DFT results

- TaCu3Te3Se [R3m, No. 160]: r²SCAN (remark: without LO-TO splitting) ω_max(Γ) 268 cm-1
- GaPt7 [Fm-3m, No. 225]: linear response in r2SCAN electron-phonon coupling strength 0.61
- InTl3Cl4 [Pmm2, No. 25]: r2SCAN+rVV10 static relative permittivity 40
- HfRb2I6 [P2_1/c, No. 14]: r2SCAN+rVV10 crystal density 4.90 g/cm³, formation energy with respect to competing phases -51 meV/atom, crystal binding energy relative to isolated atoms 3.29 eV/atom
- cubic CsGeI3 [Pm-3m], temperature: 300: self-consistent phonons (a learned potential corrected by PBEsol, on DFT's structure as the potential relaxed it when warm) lowest static phonon frequency in the superlattice at room temperature (SCPH, PBEsol-corrected potential) 14 cm-1, static-limit frequency of the softest cell-doubling zone-boundary mode at room temperature from SCPH with a PBEsol-corrected interatomic potential 14 cm-1, static frequency of the lowest zone-center optical phonon at room temperature (SCPH, PBEsol-corrected potential) 18 cm-1, static SCPH frequency of the lowest Γ-point optical mode (when that mode is polar) at room temperature with a PBEsol-corrected potential 18 cm-1, anharmonicity metric σA (SCPH, T = 300 K, relaxed with an MLFF corrected to the PBEsol level) 0.63, F_vib(300 K) from SCPH with a PBEsol-corrected MLIP -105.1 meV/atom
- Na4Ti3OsO12 [Pc]: PBEsol, of the electrons alone, at long wavelengths RI 3.221, linear birefringence 0.026
- In4CdRb2As [P4mm, No. 99]: r²SCAN crystal density 5.47 g/cm³, formation energy with respect to competing phases 40 meV/atom, crystal binding energy relative to isolated atoms 2.19 eV/atom, DOS(EF) 0.23 per eV per atom
- Na3DyB2O6 [P2_12_12_1, No. 19]: r2SCAN, quasi-harmonic to first order r²SCAN orientation-averaged coefficient of linear thermal expansion at room temperature 9.4 10⁻⁶/K, Grüneisen γ (300 K, r²SCAN) 0.75, r2SCAN thermal pressure coefficient at room temperature 1.79 MPa/K, αa (300 K, r2SCAN) 25.9 10⁻⁶/K, coefficient of thermal expansion αb in the b direction at room temperature calculated with r2SCAN 27.1 10⁻⁶/K, axial thermal expansivity (1/c)(dc/dT) at room temperature from the r2SCAN meta-GGA -24.7 10⁻⁶/K